Simulation summary

Ni substituting for Ti at the (113) twin boundary in C54 TiSi2 (solute coverage 2.79 nm⁻², axes a < b < c) was studied in r2SCAN (remark: the solute changed the boundary's structure), where its nearest-neighbor Ni-Si distance (shortest) equals 2.29 Å, its net atomic charge of the Ni solute from Bader analysis equals -0.63 e and its normal expansion relative to the clean grain boundary equals -0.10 Å.